Calculated properties

With r²SCAN ΔSCF on r²SCAN+rVV10 geometries, we obtain for a Cl atom (bonded to Hf) of intact adsorbed HfCl4 on beta-Si3N4 (0001) (clean surface) (at a coverage of 0.67/nm²) (remark: not checked against measurements; the surface is metastable, as it has a lower form; partly dissociated, with a bond stretched by over 18%) a Cl 2p3/2 binding energy shift relative to Cl bonded to Hf in gas-phase HfCl4 of -2.36 eV, a Cl 2p3/2 CLS in the initial-state approximation, relative to Cl bonded to Hf in isolated HfCl4 molecules of -1.09 eV and a final-state component ΔE_final of the Cl 2p3/2 shift from Cl bonded to Hf in HfCl4 gas of -1.27 eV.

Calculations on Y-substituted AlN in the layered hexagonal phase, kept flat, with Y at 16.7% cation-site occupancy (-2% biaxial strain relative to the wurtzite phase's (0001) plane, one Al40Y8N48 SQS cell) with r²SCAN (remark: not checked against measurements) yield an a-axis lattice constant of 3.164 Å and a unit-cell edge c of 5.000 Å.

With ωB97M-V//r²SCAN+rVV10 with a CCSD(T) cluster correction, we obtain for the reaction O-SiHMe(OEt)* + H2O → O-SiHMe(OH)* + EtOH (co-reactant's ligand exchange; following O-H* + SiHMe(OEt)2 → O-SiHMe(OEt)* + EtOH; the grafted Si is bonded to one O of the surface) on amorphous SiO2 with 4.1 OH per nm² (1.45 nm² cell) (remark: not checked against measurements; one patch of a glass that a learned potential made) a ΔE_ads before reaction (negative if bound) of -0.42 eV, a ΔE_rxn from the separated reactants to the separated products of 0.32 eV, an energy of the adsorbed products relative to the separated reactants, before desorption of -0.13 eV and a desorption energy of the gas-phase product of 0.45 eV.

Calculations on the reaction Si2H6(g) → Si2H5* + H* (dissociative adsorption) at the two atoms of one dimer (bare Si and bare Si) on clean Si(001)-2×1 having a lone phosphorus atom in the subsurface position just under the site (surface supercell of 2.36 nm²) with transition-state theory on rev-vdW-DF2//r²SCAN+rVV10 (remark: r2SCAN+rVV10 missed its lab check on barriers) yield a log10 of the rate coefficient in s⁻¹ for crossing the barrier out of the adsorbed state at 800 °C of 10.6 and a log10 of the rate coefficient in s⁻¹ for crossing the barrier out of the adsorbed state at 1000 °C of 10.9.

With r²SCAN with a full core hole, we obtain for an O atom (neighbours In at 2.13 Å (which has 5 O), In at 2.16 Å (5 O), In at 2.28 Å (6 O), In at 2.42 Å (5 O); 2.72 Å from the defect) at an O vacancy (charge 0; the missing O was bonded to 4 In; nearest metals In at 1.9 Å, In at 2.1 Å, In at 2.3 Å, In at 2.3 Å and In at 3.4 Å) in amorphous In-Ga-Zn oxide (In:Ga:Zn = 10:1:1) (remark: such values missed their lab check; a learned potential made the glass) an oxygen K-edge absorption threshold shift ΔE relative to the same atom in the absence of the defect of -0.35 eV and a ΔE_centroid (O K-edge XAS, relative to the same atom without the defect) of 0.10 eV.

With r²SCAN, we obtain for ruthenium monoaluminide (space group #221) (fully relaxed (110)[001] shear deformation) (remark: run without spin, though a magnetic state lies lower at the highest stress; past the first instability in r2SCAN) a minimum phonon frequency over q-points commensurate with a small supercell at a shear strain of 21% (excluding acoustic modes at Γ, imaginary given as negative) of -2.46 THz.

Calculations on Cu on C's site in C (space group Fd-3m) (charge +1, spin 1, about C3v symmetry, nucleus: C with 4 C at 1.49 to 1.56 Å, 2.57 Å from the atom with the most spin, mean of 6 alike) with PBEsol on HSE06 geometries yield a ¹³C isotropic hyperfine parameter a_iso of -2.84 MHz, a b(¹³C) (where A∥ = a + 2b) of 1.38 MHz and a net spin within the atom's Voronoi cell of 0.019 electrons.

Calculations on an O atom (bonded to 4 Zn; 3.04 Å from the defect) at an O vacancy holding two H (charge +2; as one H on metal and a hydroxyl; the missing O was bonded to 1 In and 3 Zn; nearest metals Zn at 1.9 Å, Zn at 2.2 Å, In at 2.3 Å, Zn at 2.8 Å and Zn at 3.1 Å) in a-InZnO (In:Zn = 1:5) with LAK on r²SCAN geometries (remark: such values missed their lab check; a learned potential made the glass) yield a NQCC C_Q for ¹⁷O of 2.35 MHz.

With ωB97M-V//r²SCAN+rVV10, we obtain for EtSH adsorbed on AlN(0001), with NH2 on three in four of the top Al atoms and NH3 on the rest (coverage 1.00 per nm², intact) (remark: not checked against measurements; the slab has an unscreened polarization field) a binding energy to the surface (negative if bound) of -0.40 eV.

Calculations on Sr-doped wurtzite ZnO with Sr on 16.7% of cation sites (stress-free, Zn40Sr8O48 SQS supercell, one configuration) with HSE (remark: not checked against measurements) yield a basal-plane static dielectric constant at fixed strain of 8.59 and a static dielectric tensor component ε_33 at fixed strain of 9.93.

Calculations on an O atom (bonded to 2 Ga and 1 Zn at 1.82 to 1.98 Å) in am-InGaZnO4 (quenched, defect-free, sample ID 2) with r²SCAN (remark: such values missed their lab check; a learned potential made the glass) yield a NQCC C_Q for ¹⁷O of 4.69 MHz and an asymmetry parameter η of the electric field gradient tensor of 0.86.

Calculations on C on O's site in beta-Ga2O3 (space group C2/m) (on the O site with 3 Ga neighbours at a mean 1.87 Å, net spin 0 μB at charge +2 and 1 μB at charge +1, in a metastable form at charge +2) with r²SCAN (remark: one charge is never the lowest (negative U); a lower electronic state was found; such barriers missed their lab check, and real ones can be far lower) yield a classical barrier to electron trapping by the defect in charge state +2, from configuration-coordinate curves of 0.17 eV and a nonradiative electron capture barrier in the Marcus approximation, charge state +2 before capture of 0.28 eV.

Calculations on a two-atom system of uncharged Fe and Ge in free space (pair energy minus the sum of the isolated-atom energies, lowest state found) with scalar-relativistic ωB97M-V (remark: not checked against measurements) yield an interatomic potential at 0.25 Å of 8743.6 eV, an interatomic potential at 0.3 Å of 5688.1 eV, an interatomic potential at 0.35 Å of 3911.7 eV, an interatomic potential at 0.4 Å of 2644.5 eV, an interatomic potential at 0.45 Å of 1824.2 eV and an interatomic potential at 0.5 Å of 1296.5 eV.

With HSE, we obtain for a nitrogen-for-oxygen substitution in hafnium(IV) oxide (space group #29) (charge 0, spin 1/2, on the O site with 3 Hf at a mean 2.10 Å, about C1 symmetry, nucleus: O with 3 Hf at 2.04 to 2.16 Å, 2.67 Å from the atom with the most spin) (remark: the electron may be partly the host's own) a smallest-magnitude principal value of the ¹⁷O hyperfine tensor of -7.42 MHz, a principal component of A(¹⁷O) with the second-largest magnitude of -7.48 MHz, a principal component of A(¹⁷O) with the largest absolute value of -29.3 MHz and a core correction A_1c to the ¹⁷O Fermi-contact hyperfine coupling of 5.87 MHz.

With ωB97X-D3(BJ), we obtain for gaseous CrO(OH)⁻ (quintet, anion of: hydroxooxochromium) a vibrational zero-point energy of 0.393 eV.

With rev-vdW-DF2, we obtain for CH3CHO(ads) on Rh(111) (remark: some starts fell apart, so it may be short-lived) a ΔZPVE on adsorption of 0.04 eV, a q_Bader(ads) of -0.39 e, a Δφ on adsorption at 1.01 nm² per adsorbate of -0.41 eV and a highest harmonic wavenumber of the adsorbate of 3020 cm^-1.

With r²SCAN+rVV10, we obtain for an unsupported 8-cation-layer ZrO2 (011) slab cleaved from the centrosymmetric orthorhombic Pbcn phase (orientation given for a 5.0 × 5.6 × 5.2 Å bulk cell, each surface carrying 3 adsorbed H2O per 38 Å²) (remark: not checked against measurements; the Pbcn crystal isn't quite a minimum; sensitive to the arrangement of H) an eff. coordination no., cation layer 7 from the higher-vacuum-level side of 5.6 and an eff. coordination no., cation layer 8 from the higher-vacuum-level side of 5.6.

Calculations on 2H-WS2 (P63/mmc) with Ta on 2% of the W sites (3.7×10²⁰ cm⁻³) (bulk layered crystal, periodic array of neutral dopants, at the undoped r2SCAN+rVV10 lattice, no spin-orbit coupling) with LAK on r²SCAN+rVV10 geometries (remark: the same calculation in HSE06 missed its lab check) yield a theoretical energy gap change of the dopant-free host with an equal number of holes in a homogeneous neutralizing background of 0.002 eV, an optical effective mass for the same hole doping modelled by a uniform neutralising background instead of dopants of 0.693 m₀ and an unscreened free-carrier plasma energy of the dopant-free host under p-type jellium doping to the same carrier concentration of 0.856 eV.

With ωB97M-V//ωB97X-D3(BJ), we obtain for the gas-phase protolysis MoH2Cp2 + HI → MoHCp2I + H2 (remark: this method missed its lab check on transition metals' reaction enthalpies) a ΔH_rxn at 298 K of -72.9 kJ/mol, a ΔG_r at 1 bar and 100 °C of -63.3 kJ/mol, a ΔG_r at 1 bar and 200 °C of -60.7 kJ/mol, a ΔG_r at 1 bar and 300 °C of -58.1 kJ/mol and a ΔG_r at 1 bar and 400 °C of -55.7 kJ/mol.

With HSE06 on r²SCAN geometries, we obtain for an H atom (neighbours In at 1.79 Å (which has 5 O), In at 1.86 Å (4 O); nearest O at 2.31 and 2.59 Å) at interstitial H (charge -1; as H on metal; nearest metals In at 1.8 Å, In at 1.9 Å, In at 2.8 Å, In at 2.9 Å and In at 3.5 Å) in amorphous In2O3 (remark: such values missed their lab check, which had only other elements; a learned potential made the glass; usually not the lowest form at this charge) a quadrupolar coupling C_Q(²H) of 0.081 MHz and an asymmetry parameter η of the electric field gradient tensor of 0.14.

With r²SCAN on HSE06 geometries, we obtain for a complex of substitutional zinc and substitutional zinc in elemental silicon (charge 0, spin 1, about D3d symmetry, nucleus: Si with 4 Si at 2.36 Å, 3.83 Å from the atom with the most spin, mean of 6 alike) (remark: the ground state is unsure; probably depends on the cell's size; the isotropic part lacks core polarization) a ²⁹Si a_iso of -2.77 MHz and an anisotropic ²⁹Si hyperfine constant b (A∥ = a + 2b) of -1.10 MHz.

With GGA-PBEsol, we obtain for Bi-doped Σ3 (112)[1-10] symmetric tilt grain boundary of fcc Cu (1 solute atom per 0.63 nm²) (remark: the same calculation in r2SCAN missed its lab check) an E_seg,min (from a bulk Cu substitutional site, negative if bound) of -0.66 eV.

Calculations on aqueous [CrO2F2(OH)]⁻ (trigonal bipyramidal, singlet) with B3LYP-D4/C-PCM with 12 explicit outer waters yield a ⟨d(Cr–F)⟩ of 1.885 Å, a mean Cr–oxo bond distance of 1.579 Å, a d_avg(Cr–OH) of 1.770 Å, a number of H-bonds donated to outer-shell waters of 1 and a number of H-bonds accepted by the solute from the outer waters of 6.

With DD-RSH-CAM, we obtain for interstitial phosphorus in cubic scandium sesquioxide (remark: a lower state may be missing; the host's gap may be too wide; this method missed its lab check) a trap level E_t − E_v (+1/+3) of 4.51 eV, a trap depth E_c − E_t (+1/+3) of 2.77 eV, a trap level E_t − E_v (-1/+1) of 4.81 eV and a trap depth E_c − E_t (-1/+1) of 2.47 eV.

With GGA-PBEsol, we obtain for the Al atom at the [1-210]-axis symmetric tilt grain boundary on the (20-21) plane of hcp Ru (1 solute atom per 0.72 nm²) (remark: the same calculation in r2SCAN missed its lab check) an E_seg,min (from a bulk Ru substitutional site, negative if bound) of -0.63 eV.

Calculations on an m-HfO2 (-111) slab in vacuum (P21/c, 6 cation layers) (lutetium doping in the outermost cation plane, 2 Lu in place of Hf plus 1 O vacancy per 44 Å², bare surfaces) with r²SCAN on r²SCAN+rVV10 geometries (remark: not checked against measurements) yield a solution energy (taking up bixbyite Lu2O3 and giving off monoclinic HfO2) of -0.171 eV per Lu and a doping-induced shift of the dopant-side vacuum level relative to the far-side vacuum level of -0.89 eV.

With HISS + transition-state theory with a kT/h prefactor, we obtain for an O vacancy near the interface of amorphous HfO2 on amorphous InGaZnO4 (1.5 Å into the amorphous HfO2 from interface 2, total charge +2, reaction: among the atoms of H in the O vacancy + H on a nearby anion, a step that breaks Hf-O, Hf-O, Hf-O and O-H and forms Hf-O, Hf-O and O-H) (remark: one path at one site in one model; a more direct path may be much lower; not checked against measurements) a log10(k_forward [s⁻¹]), ZPE included, at 125 °C of -6.7, a log10(k_forward [s⁻¹]), ZPE included, at 400 °C of 1.6, a log10 of the ZPE-corrected reverse rate constant in s⁻¹ at 125 °C of -6.8 and a log10 of the ZPE-corrected reverse rate constant in s⁻¹ at 400 °C of 1.5.

With rev-vdW-DF2, we obtain for an ordered monolayer of the thiol C11H24S (R-SH → RS* + H*, R = undecyl, H* on a surface anion) on bare m-WO3(001) surface (areal density 3.69 nm⁻², 2-molecule supercell) (remark: this kind of calculation missed its lab check; such tilts were far too large; protons moved, so the layer isn't quite the equation's product) a mean chain tilt from the substrate normal of 49 degrees.

Calculations on the reaction Zn* + 2 F* + Zn(C2H5)2(g) → Zn vacancy + 2 ZnF(C2H5)(g) at a top Zn atom (originally bonded to 5 F) on (110) surface of ZnF2 (cell area 1.65 nm²) with HSE06-D3(BJ)//r²SCAN+rVV10 (remark: r2SCAN+rVV10 missed its lab check on which materials etch) yield an overall reaction energy per removed atom of 3.03 eV.

Calculations on an O atom (neighbours In at 2.06 Å (which has 5 O), In at 2.07 Å (4 O), In at 2.19 Å (6 O); 2.23 Å from the defect) at an O vacancy (charge +1; the missing O was bonded to 2 In and 1 Ga; nearest metals Ga at 1.7 Å, In at 2.1 Å, In at 2.4 Å, Ga at 3.4 Å and Zn at 3.5 Å) in amorphous indium gallium zinc oxide with an atomic ratio of In:Ga:Zn = 3:1:2 with HSE06 on r²SCAN geometries (remark: a learned potential made the glass; this form is never the stable one in HSE06) yield a s-orbital spin population in the atom's PAW sphere of 0.006 electrons and a spin-up minus spin-down p occupancy of the atom's PAW sphere of 0.053 electrons.

Calculations on the etch step (*C)2SiF2 + HF(g) → (*C)SiF3 + *CH (HF breaking the Si-C back bond; once the site has reacted with 1 HF) on 4H-SiC(0001) surface with each topmost Si atom terminated by one H atom (in-plane cell area of 0.98 nm²) with r²SCAN+rVV10 (remark: this method missed its lab check on barriers; on the hexagonally stacked one of this polytype's two terraces; other bonds change too) yield a backward barrier of 2.79 eV.

Calculations on the Si–O bond-breaking reaction between HF and Si(OH)F2-OH with participation of H3O⁺ under aqueous conditions (associative reaction path, 1 M etchant as a preformed complex, 3 added explicit waters) with ωB97M-V/SMD//B3LYP-D4 (remark: this method missed its lab check) yield a relative free energy of the product complex (PC) at 25 °C, with the sum of the isolated reactants set to zero of 18.5 kJ/mol.